First-principles data

When platinum boride (Pt$_4$B) (P4/nmm, No. 129) is calculated with DFT (r2SCAN), the calculated density is 18.87 g/cm^3, the signed distance to the hull of all other phases (positive above) is 61 meV per atom, the atomization energy per atom is 5.91 eV per atom and the electronic density of states at the Fermi level N(E$_F$) is 0.54 per eV per atom.
We ran DFT (r2SCAN) on TiPtZn$_2$ intermetallic (F$\bar{4}$3m, No. 216) and found that its calculated density is 10.66 g/cm^3, its signed distance to the hull of all other phases (positive above) is 10 meV per atom, its atomization energy per atom is 3.91 eV per atom and its electronic density of states at the Fermi level N(E$_F$) is 0.38 per eV per atom.
When sodium scandium chloride (NaScCl$_4$) (Pbcn, No. 60) is calculated with DFT (r2SCAN), the calculated density is 2.28 g/cm^3, the signed distance to the hull of all other phases (positive above) is -2 meV per atom and the atomization energy per atom is 4.03 eV per atom.
We ran r2SCAN+rVV10 on Mg2Ge3O8 (C2/m) and found that its calculated density is 4.97 g/cm^3, its signed distance to the hull of all other phases (positive above) is 40 meV per atom and its atomization energy per atom is 5.22 eV per atom.